First-principles data

formula  symmetry  case  theory  mean nearest-neighbour distance [Å]  shortest bond length from Fe to its first coordination sphere [Å]  longest Fe bond length in the first coordination shell [Å]
Fe13Ge3  Pm-3m  +1.5% biaxial strain in the (001) plane, other dimensions held  PBEsol  2.449  2.437  2.485